Computed values

crystal & system & method & remark & quadrupole coupling C_Q of ¹⁷O [MHz] & field-gradient asymmetry η \\
\hline
amorphous InGaZnO4 of low density (5.53 g/cm³) & O atom (bonded to 2 Ga and 1 Zn; 2.73 Å from the defect) at interstitial H (charge -1; as H on metal; nearest metals Ga at 1.5 Å, Ga at 2.5 Å, Ga at 2.6 Å, Zn at 3.2 Å and Ga at 3.4 Å) & r²SCAN & such values missed their lab check; a learned potential made the glass; usually not the lowest form at this charge; includes a lasting rearrangement of the glass & 5.28 & 0.41 \\